First-principles data

RPBE//rev-vdW-DF2 run on Al–ligand bond cleavage in Al(N(CH3)2)* to give Al* + N(CH3)2* on Mo(110) finished: forward activation barrier from the adsorbed reactant = 0.55 eV
rev-vdW-DF2 run on elementary step HN(CH3)2* + * → CH3NHCH2* + H* on Ni(111) (remark: this method missed its lab check) finished: forward activation barrier from the adsorbed reactant = 0.83 eV, transition-state energy referenced to the vapour-phase reactant = -0.36 eV